Computed values

Q: What does PBEsol give for LaMnGa2 (space group P4/mmm, #123)?
A: The E_f is -0.25 eV atom⁻¹.